AgAuBr2F3 (P-1) by r2SCAN shifted to the HSE06 gap → refractive index at long wavelengths 2.94, electronic permittivity 8.66, birefringence at long wavelengths 1.763, birefringence at 589 nm 2.236, onset of direct absorption at 1 per μm 1.55 eV, computed onset above band gap 0.06 eV
C12H8CuIN2 (P-1, #2) by r2SCAN+rVV10 shifted to the HSE06 gap → refractive index at long wavelengths 2.00, electronic permittivity 4.01, refractive index at 589 nm 2.18, birefringence at long wavelengths 0.458, birefringence at 589 nm 0.513, onset of direct absorption at 1 per μm 2.31 eV
Sr3BiN (P6_3/mmc, #194) by r2SCAN+rVV10 shifted to the HSE06 gap → refractive index at long wavelengths 3.02, electronic permittivity 9.15, refractive index at 589 nm 3.62, birefringence at long wavelengths 0.199, birefringence at 589 nm 0.261, onset of direct absorption at 1 per μm 1.11 eV
Na3LiU2Te6 (C2/m, #12) by r2SCAN+rVV10 shifted to the HSE06 gap → refractive index at long wavelengths 2.87, electronic permittivity 8.25, birefringence at long wavelengths 0.826, birefringence at 589 nm 2.571, onset of direct absorption at 1 per μm 1.57 eV, computed onset above band gap 0.00 eV